Calculated properties

With DFT-PBEsol, we obtain for Lu,Ta-codoped polar orthorhombic Hf<sub>0.5</sub>Zr<sub>0.5</sub>O<sub>2</sub> (Pca2₁) with 12.5% Lu and 12.5% Ta on the cation sites (unstressed, a single quasi-random Hf<sub>12</sub>Zr<sub>12</sub>Lu<sub>4</sub>Ta<sub>4</sub>O<sub>64</sub> supercell, uniform P reversal in which polar and spacer layers trade places) (remark: not checked against measurements; another path to the same state is lower) an energy barrier for polarization reversal of 75.8 meV per formula unit.
Calculations on ZrO<sub>2</sub> in the polar orthorhombic Pca2_1 phase ((001) film, in-plane biaxial strain +1%, best (lowest) unconstrained path found for reversing P in 32 f.u.) with r2SCAN+rVV10 (remark: not checked against measurements) yield an energy barrier for polarization reversal of 36.3 meV per formula unit.
With HSE06 on r2SCAN+rVV10 geometries, we obtain for Ga,F-codoped polar orthorhombic Hf<sub>0.5</sub>Zr<sub>0.5</sub>O<sub>2</sub> (Pca2₁) with Ga on 6.25% of cation sites and F on 3.12% of anion sites (unstressed, one Hf<sub>15</sub>Zr<sub>15</sub>Ga<sub>2</sub>O<sub>62</sub>F<sub>2</sub> SQS, uniform polarization inversion, polar → tetragonal → reversed polar) (remark: not checked against measurements; the tetragonal structure is distorted) an energy barrier for polarization reversal of 48.2 meV per formula unit.
Calculations on wurtzite AlN with Ca on 4.17% of the cation sites and Si on 4.17% of the cation sites (stress-free, one quasi-random Al44Ca2Si2N48 cell, lowest unconstrained path found for polarization reversal in 48 formula units) with DFT (LDA) (remark: not checked against measurements) yield an energy barrier for polarization reversal of 88.1 meV per formula unit.
With HSE06 on r2SCAN+rVV10 geometries, we obtain for V,N-codoped polar orthorhombic Hf<sub>0.5</sub>Zr<sub>0.5</sub>O<sub>2</sub> (Pca2₁) with V on 6.25% of cation sites and N on 3.12% of anion sites (fully relaxed, one Hf<sub>15</sub>Zr<sub>15</sub>V<sub>2</sub>O<sub>62</sub>N<sub>2</sub> SQS, uniform shift-across (SA) switching path through Pbcm, O passing through the cation planes) (remark: not checked against measurements) an energy barrier for polarization reversal of 169.0 meV per formula unit.
Calculations on wz-Al<sub>0.83</sub>Sc<sub>0.17</sub>N with a cation-site Ga concentration of 33.3% (zero stress, single Al<sub>24</sub>Ga<sub>16</sub>Sc<sub>8</sub>N<sub>48</sub> SQS, lowest-energy unconstrained switching path found, 48 f.u. reversed) with r2SCAN+rVV10 (remark: not checked against measurements) yield an energy barrier for polarization reversal of 94.3 meV per formula unit.
With HSE06 on r2SCAN+rVV10 geometries, we obtain for ZrO<sub>2</sub>:Ce (Pca2₁, Ce on 6.25% of cation sites) (biaxially strained (-1%) (001) film, single Zr<sub>30</sub>Ce<sub>2</sub>O<sub>64</sub> SQS, coherent polarization reversal by exchange of the polar and nonpolar spacer layers) (remark: not checked against measurements) an energy barrier for polarization reversal of 31.5 meV per formula unit.
Calculations on wz-GaN with a cation-site Sc concentration of 41.7% ((0001) film, equibiaxial strain 0%, one SQS realization (Ga<sub>28</sub>Sc<sub>20</sub>N<sub>48</sub>), lowest unconstrained path found for polarization switching in 48 f.u.) with r2SCAN+rVV10 (remark: not checked against measurements) yield an energy barrier for polarization reversal of 74.8 meV per formula unit.
With HSE06 on r2SCAN+rVV10 geometries, we obtain for Pca2₁ ZrO<sub>2</sub> with 3.12% Cd on cation sites, compensated by vacancies on 1.56% of O sites (unstressed, one Zr<sub>31</sub>CdO<sub>63</sub> SQS, uniform polarization inversion, polar → tetragonal → reversed polar) (remark: not checked against measurements) an energy barrier for polarization reversal of 30.7 meV per formula unit.
Calculations on ZrO<sub>2</sub>:Ti (Pca2₁, Ti on 6.25% of cation sites) ((001) epitaxial film, biaxial strain of -2%, alloy modelled by one Zr<sub>30</sub>Ti<sub>2</sub>O<sub>64</sub> SQS, spatially uniform switching by oxygen transit through the metal planes, via Pbcm) with r2SCAN+rVV10 (remark: not checked against measurements) yield an energy barrier for polarization reversal of 102.0 meV per formula unit, an E<sub>reversed</sub> − E<sub>initial</sub> (dopants fixed in place) of 0.1 meV per formula unit and a c-axis spontaneous polarization, half the polarization change on switching of 64.5 μC cm⁻².
With HSE06 on r2SCAN+rVV10 geometries, we obtain for FE o-phase HfO<sub>2</sub> (Pca2_1) containing clusters of adjacent substitutional Al atoms (12.5% of cations) and compensating O vacancies (3.12% of O sites) (stress-free Hf<sub>28</sub>Al<sub>4</sub>O<sub>62</sub> supercell, uniform ferroelectric switching through the tetragonal phase) (remark: not checked against measurements; the tetragonal structure is distorted) an energy barrier for polarization reversal of 46.1 meV per formula unit.
With DFT (LDA), we obtain for HfO<sub>2</sub>:Si (Pca2₁, Si on 3.12% of cation sites) (zero stress, single Hf<sub>31</sub>SiO<sub>64</sub> SQS, lowest-energy unconstrained switching path found, 32 f.u. reversed) (remark: not checked against measurements) an energy barrier for polarization reversal of 35.0 meV per formula unit.